r2SCAN run on CaO2 [Pna21] finished: index of refraction for a-polarized light = 1.775, refractive index for polarisation parallel to the b-axis = 1.762, refractive index for light polarized along the c axis = 1.836; vs experiment: CaO2 (tetragonal, I4/mmm): refractive index 1.895 (at 589 nm)
r2SCAN run on TlClO₃ [R3m, No. 160] finished: refractive index for light polarized perpendicular to the c axis = 1.839, refractive index for light polarized along the c axis = 1.707
r2SCAN run on barium zinc titanium oxide BaZn₂Ti₂O₇ [Imm2, No. 44] finished: index of refraction for a-polarized light = 2.245, refractive index for polarisation parallel to the b-axis = 2.135, refractive index for light polarized along the c axis = 2.039
r2SCAN run on high-temperature La₂WO₆ finished: index of refraction for a-polarized light = 2.081, refractive index for polarisation parallel to the b-axis = 2.064, refractive index for light polarized along the c axis = 2.084
r2SCAN run on Ba2HfTiO6 [P4mm] finished: refractive index for light polarized perpendicular to the c axis = 2.207, refractive index for light polarized along the c axis = 2.136
r2SCAN run on AgAlGeO₄ [I4̄, No. 82] finished: refractive index for light polarized perpendicular to the c axis = 1.745, refractive index for light polarized along the c axis = 1.744
r2SCAN run on α-Bi2O2(SeO3) [Aem2] finished: index of refraction for a-polarized light = 2.127, refractive index for polarisation parallel to the b-axis = 2.183, refractive index for light polarized along the c axis = 2.250
r2SCAN and r2SCAN+rVV10 run on strontium magnesium phosphide Sr₂MgP₂ [Cmc2₁, No. 36] finished: index of refraction for a-polarized light = 2.635, refractive index for polarisation parallel to the b-axis = 2.588, refractive index for light polarized along the c axis = 2.642